{"compound": "SnSr₂Ba₃S₆", "space_group": "C2", "method": "DFT-HSE06", "mean Ba–neighbor distance (6 nearest neighbors) [Å]": 3.158, "mean Sr–neighbor distance (6 nearest neighbors) [Å]": 3.053}
{"compound": "ordered Ba₀.₅Sr₀.₂₅Ca₀.₂₅S", "space_group": "Cmmm", "method": "DFT-HSE06", "mean Ba–neighbor distance (6 nearest neighbors) [Å]": 3.087}